- α-cristobalite SiO2(101) with 4.9 single silanols per nm², etch step (*O)3Si(OH) + H2O(g) → (*O)2Si(OH)2 + *OH (H2O breaking the Si-O back bond, with a neighbouring group of the surface as the proton's relay), 1.63 nm² cell: r²SCAN+rVV10 (remark: charges from the smooth valence density) total QTAIM charge of the gas-derived atoms at the transition state -0.05 e, total Bader charge of the gas-derived atoms in the adsorbed product state -0.11 e